Simulation summary

Cd6Hg2MgZnTe10 in Pm by PET-MAD-S 1.6 (machine-learned potential) → volume per atom 34 A^3/atom
TiNb$_{2}$N$_{3}$ in Cmcm, orthorhombic by r²SCAN+SOC → calculated electronic band gap 0.0 eV
Ag5InSn2 in Pmm2, Ga substituting for Sn (site 2 of 2), 25% Ga by DFT (LDA) → electronic DOS in a window of about ±0.4 eV centered on the Fermi energy 0.314 states/eV per atom
Cu3Ni, (111) film, about 8 Å thick, with Ag for the outermost Cu by DFT-PBEsol → mean NN distance 2.463 Å, height difference Δz between the highest and lowest atoms 6.756 Å, first-neighbor distance from a substitutional site to the film's host atoms 2.538 Å
SrAg$_{2}$Ge$_{2}$ in I4/mmm, tetragonal, neutral Ag monovacancy (VAg), pure-element reservoirs, 25-atom supercell by MACE-MPA-0 (machine-learned potential) → formation energy E$_{f}$ 0.7 eV
TaNb2P3 in Cc by PET-OMAD-S (machine-learned potential) → incompressibility 185 GPa
PdNiGaAs in Pmn2$_{1}$, orthorhombic, (100) face, 5.2-Å-thick slab by r²SCAN+rVV10 (remark: doubtful: it includes the strain energy of another functional's geometry) → surface energy per unit area 1.5 J m⁻²
HfPtSe$_{4}$, 2D form by PW91 → CBM depth below vacuum 4.6 eV
InGaO$_{3}$ in R3c, rhombohedral, neutral In-on-Ga antisite (InGa), pure-element reservoirs, 40-atom supercell by DFT (r2SCAN) → formation energy E$_{f}$ 0.9 eV
CrWB$_{2}$ in Amm2, orthorhombic, (010) face, 9.1-Å-thick slab by DFT (LDA) (remark: doubtful) → mean NN distance 1.979 Å, height difference between the highest and lowest nuclei in the film 7.541 Å, shortest interatomic distance 1.721 Å
ordered Zr$_{0.5}$Ti$_{0.5}$Si in Pmn2$_{1}$, orthorhombic, (100) face, 7.5-Å-thick slab by DFT-PBE → electronic DOS in a window of about ±0.2 eV centered on the Fermi energy 0.603 states/eV per atom
zuktamrurite (iron diphosphide), (010) face, 16.9-Å-thick slab by PW91 (remark: doubtful) → valence band maximum below the vacuum level 5.3 eV
Ga$_{2}$NP in P3m1, trigonal, S dopant on a P site (SP), 1/9 substitution by PET-MAD-S 1.6 (machine-learned potential) → substitution energy E$_{sub}$ -1.0 eV
LaB$_{12}$Pb in P4/mmm, tetragonal, neutral B monovacancy (VB) (site 2 of 3), pure-element reservoirs, 28-atom supercell by DFT (LDA) (remark: doubtful: it includes the strain energy of another functional's geometry) → formation energy E$_{f}$ 3.4 eV
Ba2CaMoO6 in Fm-3m, (110) surface, 5.9 Å film by DFT-PBEsol → valence band maximum below the vacuum level 4.8 eV
TaNbC in P3m1, trigonal by DFT (r2SCAN) → formation enthalpy -0.7 eV per atom